NbYO4 (P2/c, No. 13); SOGGA; hole effective mass m_h* harmonically averaged over directions 1.733 m0
AlCuF6 (R-3, No. 148); PBEsol+D3(BJ) (remark: doubtful); hole effective mass m_h* harmonically averaged over directions 4.452 m0
RbTaSe2 (P-6m2); GGA-PBEsol; hole effective mass m_h* harmonically averaged over directions 0.556 m0; isotropic shear modulus μ (Hill approximation) 38.70 GPa; Young's modulus (Voigt–Reuss–Hill average) 97.00 GPa; elastic modulus C11 119.3 GPa; elastic modulus C12 43.78 GPa
KGeF3 (P21/m); r²SCAN (remark: doubtful: two programs disagree under PBEsol); hole effective mass m_h* harmonically averaged over directions 3.312 m0
ZrAl2O5 (Cmcm, No. 63); GGA-PBEsol; hole effective mass m_h* harmonically averaged over directions 1.132 m0; isotropic shear modulus μ (Hill approximation) 78.29 GPa; Young's modulus (Voigt–Reuss–Hill average) 203.2 GPa; Poisson's ratio (Hill) 0.298; polycrystalline P-wave velocity 8.047 km s⁻¹
InBN2 (P-4m2, No. 115); GGA-PBEsol; hole effective mass m_h* harmonically averaged over directions 0.301 m0; isotropic shear modulus μ (Hill approximation) 114.0 GPa; Young's modulus (Voigt–Reuss–Hill average) 291.4 GPa; elastic modulus C11 398.4 GPa; elastic modulus C12 72.90 GPa
AlGa2As2P (Cm, No. 8); r²SCAN; hole effective mass m_h* harmonically averaged over directions 0.261 m0; maximum zone-centre phonon frequency ω_max of the modelled cell 427.4 cm^-1; formation energy referenced to the Cmc21 phases of Ga2AlP3 and Ga2AlAs3 6.197 meV per atom
RbKAsOF5 (Imm2, No. 44); r²SCAN (remark: doubtful); hole effective mass m_h* harmonically averaged over directions 3.628 m0
BeSrBaAs2 (Cmc2_1, No. 36); HSE (remark: doubtful: the gap is so narrow that the bands may be inverted); hole effective mass m_h* harmonically averaged over directions 0.304 m0
AgRb3I4 (Cmmm, No. 65); TASK (remark: doubtful); hole effective mass m_h* harmonically averaged over directions 2.936 m0
ZnMgLi2H6 (R3, No. 146); HSE; hole effective mass m_h* harmonically averaged over directions 1.516 m0; isotropic shear modulus μ (Hill approximation) 30.83 GPa; Young's modulus (Voigt–Reuss–Hill average) 75.31 GPa; maximum zone-centre phonon frequency ω_max of the modelled cell 1471 cm^-1; Poisson's ratio (Hill) 0.221; polycrystalline P-wave velocity 6.479 km s⁻¹
ScYSb2O8 (I-4m2, No. 119); DFT-LDA (remark: doubtful); hole effective mass m_h* harmonically averaged over directions 2.502 m0
Zn2HgBeMg2S6 (C2, No. 5); GGA-PBEsol; hole effective mass m_h* harmonically averaged over directions 0.550 m0; isotropic shear modulus μ (Hill approximation) 26.99 GPa; Young's modulus (Voigt–Reuss–Hill average) 71.73 GPa; maximum zone-centre phonon frequency ω_max of the modelled cell 530.9 cm^-1; Poisson's ratio (Hill) 0.329; polycrystalline P-wave velocity 5.147 km s⁻¹
TiSiO4 (C222_1, No. 20); TASK (remark: doubtful); hole effective mass m_h* harmonically averaged over directions 1.698 m0
Cs2ThPbS4 (P2/m); r2SCAN+SOC (remark: doubtful); hole effective mass m_h* harmonically averaged over directions 0.590 m0
GaAl2As3 (C222); TASK; hole effective mass m_h* harmonically averaged over directions 0.256 m0
IrCsSe2 (R3m, No. 160); r²SCAN; hole effective mass m_h* harmonically averaged over directions 0.847 m0
RbPN2 (Fd-3m); rVV10 (remark: doubtful); hole effective mass m_h* harmonically averaged over directions 0.745 m0
Al2Se2Te (I4_1md, No. 109); rSCAN; hole effective mass m_h* harmonically averaged over directions 1.555 m0
LiSb3O4I2 (Amm2, No. 38); r2SCAN+D4; hole effective mass m_h* harmonically averaged over directions 0.667 m0
HfPbGe2O8 (Pmmm); r2SCAN+rVV10; hole effective mass m_h* harmonically averaged over directions 1.598 m0
Ga4InSb2P3 (Cm, No. 8); GAM (remark: doubtful: the gap is so narrow that the bands may be inverted); hole effective mass m_h* harmonically averaged over directions 0.076 m0
Al5As2Sb3 (R3m, No. 160); r2SCAN-L; hole effective mass m_h* harmonically averaged over directions 0.242 m0
Sn2CdBeSb4 (I-42m, No. 121); MGGAC; hole effective mass m_h* harmonically averaged over directions 0.164 m0
CdNa2GeSeS3 (Cm, No. 8); GGA-PBEsol; hole effective mass m_h* harmonically averaged over directions 0.929 m0; isotropic shear modulus μ (Hill approximation) 12.58 GPa; Young's modulus (Voigt–Reuss–Hill average) 33.31 GPa; maximum zone-centre phonon frequency ω_max of the modelled cell 374.1 cm^-1; formation energy referenced to the I-42m phases of Na2CdGeSe4 and Na2CdGeS4 3.530 meV per atom; Poisson's ratio (Hill) 0.323
CdMgO2 (Pmmn, No. 59); r²SCAN; hole effective mass m_h* harmonically averaged over directions 1.286 m0; isotropic shear modulus μ (Hill approximation) 77.68 GPa; Young's modulus (Voigt–Reuss–Hill average) 199.9 GPa; Poisson's ratio (Hill) 0.287; polycrystalline P-wave velocity 6.475 km s⁻¹
Al3As2Sb (P31m, No. 157); GGA-PBEsol; hole effective mass m_h* harmonically averaged over directions 0.248 m0; isotropic shear modulus μ (Hill approximation) 33.81 GPa; Young's modulus (Voigt–Reuss–Hill average) 86.37 GPa; elastic modulus C11 114.2 GPa; elastic modulus C12 44.76 GPa
CaMgGe2P4 (I-4, No. 82); r2SCAN+SOC; hole effective mass m_h* harmonically averaged over directions 0.400 m0
Ra4Sr2Se5S (C2/m); r²SCAN (remark: doubtful); hole effective mass m_h* harmonically averaged over directions 0.538 m0
SnMgK2S4 (I-42m, No. 121); r2SCAN+D3(BJ)-ATM; hole effective mass m_h* harmonically averaged over directions 1.040 m0
Zn4Mg2SeTe5 (P3m1, No. 156); PBEsol+D3(BJ)+U; hole effective mass m_h* harmonically averaged over directions 0.286 m0
PtCa2O4 (Cmmm, No. 65); r2SCAN+D3(BJ)-ATM (remark: doubtful); hole effective mass m_h* harmonically averaged over directions 1.720 m0